First-principles data

crystal, symmetry, method, remark, largest atomic moment [μB], magnetisation [T]
trigonal BaVSe₄, P31c, r2SCAN meta-GGA, the magnetic order is undecided, 1.29, 0.02